An In atom (bonded to 5 O; 2.64 Å from the defect) at interstitial H (charge +1; as a hydroxyl; nearest metals Zn at 2.3 Å, Zn at 2.4 Å, In at 2.6 Å, Zn at 2.7 Å and Ga at 2.9 Å) in InGaZnO$_{4}$ in a low-density amorphous state at 4.75 g/cm³ was studied in r2SCAN meta-GGA (remark: such values missed their lab check, which had only other elements; a learned potential made the glass), where its indium-115 quadrupolar coupling C_Q equals 268 MHz and its η (EFG) equals 0.30. Within HSE06 hybrid DFT, a Mg dopant on a Si site (Mg$_{\mathrm{Si}}$) in beta-silicon nitride (P6$_{3}$/m) (charge 0, spin 1, about Cs symmetry, nucleus: Mg with 4 N at 1.91 to 2.02 Å, part of the defect, 1.98 Å from the atom with the most spin) (remark: the isotropic part lacks core polarization) is found to have a ²⁵Mg HFC principal component A$_{ii}$ (smallest in magnitude) of 2.87 MHz, a ²⁵Mg principal hyperfine coupling constant of intermediate magnitude of 3.11 MHz and a largest-magnitude principal value of the ²⁵Mg hyperfine tensor of 3.20 MHz. The Ru_Cu–F_Cu defect pair in cubic Cu (copper) (Fm$\bar{3}$m) (108-site supercell) was studied in RPBE on rescaled r2SCAN geometries (remark: not checked against measurements; only an order of magnitude, with no vibrational entropy), where its log10 of the equilibrium association constant K = [XY]/([X][Y]) in dilute solution at 100 °C (pair and free-solute concentrations per host atom) equals 0.7 and its log10 of the equilibrium association constant K = [XY]/([X][Y]) in dilute solution at 400 °C (pair and free-solute concentrations per host atom) equals 0.5. polar orthorhombic (Pca21) ZrO2 with La on 12.5% of the cation sites and compensating vacancies on 3.12% of the O sites (stress-free, one quasi-random Zr28La4O62 cell, single domain, axis 1 the long one and 3 along the polarization as counted from fluorite) was studied in r2SCAN+rVV10 (remark: not checked against measurements; the polar phase is strongly distorted), where its piezoelectric coefficient d$_{31}$ equals 0.3 pm/V, its piezoelectric coefficient d$_{32}$ equals -1.7 pm/V, its piezoelectric coefficient d$_{15}$ equals 2.5 pm/V and its piezoelectric coefficient d$_{24}$ equals 10.5 pm/V.